Calculated properties

crystal	space group	theory	400–700 nm absorption cross section per volume of a sphere in water in the small-particle limit [μm²/μm³]	700–1350 nm absorption cross section per volume of a sphere in water in the small-particle limit [μm²/μm³]
tetragonal UAsS	P4/nmm, no. 129	r²SCAN	20	4.9
monoclinic La₄SiTe₂S	P2/m, no. 10	r2SCAN+rVV10	14	14
trigonal CaPdPt₂Si₂	P3̄m1, no. 164	r²SCAN	26	3.6
orthorhombic TaNiAs₂	Pnma, no. 62	r²SCAN	13	4.8
orthorhombic Nb₁₂Al₃Sn	Pmmm, no. 47	r²SCAN	11	4.6
orthorhombic ZrZn₃	Pmmn, no. 59	r²SCAN	18	6.8
tetragonal Sr₃FeTiO₇	I4mm, no. 107	r2SCAN+U	6.4	5.0
orthorhombic YPtSn₃	Cmmm, no. 65	r²SCAN	14	4.3
orthorhombic Mg₄Sn	Imma, no. 74	r²SCAN	6.4	2.0
monoclinic Y₄PNS₂	P2/m, no. 10	r²SCAN	17	21
In7GaBi4	C2/m	r2SCAN+rVV10	12	3.1
trigonal Rh₂Ir₂Pt	P3̄m1, no. 164	r²SCAN	7.7	1.8
trigonal MoAlSi	P3₂12, no. 153	r²SCAN	7.8	4.2
orthorhombic BaPd₂Ge₃	Cmcm, no. 63	r²SCAN	22	5.8
tetragonal Ca₂Ag₃Ga₄Al	P4̄m2, no. 115	r²SCAN	23	4.4
tetragonal Hf₄NbRu₅	P4/mmm, no. 123	r²SCAN	9.7	4.9
orthorhombic Ce₂OsN₃	Immm, no. 71	r²SCAN	23	4.8
tetragonal LaSc₄Au₅	P4/mmm, no. 123	r²SCAN	27	7.8
Mg2VRh3	Cmmm	r²SCAN	8.9	3.9
Mg2Pd8In	C2/m	r²SCAN	19	4.9
orthorhombic Mg₁₄NiSn	Amm2, no. 38	r²SCAN	6.9	1.8
hexagonal ScCoGe	P6̄2m, no. 189	r²SCAN	12	4.5
La5NiGe3	P63/mcm	r²SCAN	15	5.5
orthorhombic Mg₈PdCu₂	Immm, no. 71	r²SCAN	13	4.0
orthorhombic CaAl	Pmmn, no. 59	r²SCAN	19	4.9
tetragonal NbMoRu	P4/nmm, no. 129	r²SCAN	7.8	2.6
La2NiRhZn4	Amm2	r²SCAN	15	6.0
tetragonal Ba₂Zn₃Ga₄Sn	P4̄m2, no. 115	r²SCAN	13	6.3
hexagonal Zr₄C₂BiP	P6̄m2, no. 187	r²SCAN	18	4.2
orthorhombic Ca₃Ir₂Ge₃	Cmcm, no. 63	r²SCAN	21	7.9
orthorhombic Nb₂Pd₈Ga	Immm, no. 71	r²SCAN	8.7	3.1
monoclinic Ag₆Au₅Sb	C2/m, no. 12	r²SCAN	24	2.3